When Na2Pt(OH)6 (sodium hexahydroxyplatinate) in P-3, No. 147 is calculated with r2SCAN+rVV10, the formation energy from the elements is -1.22 eV per atom.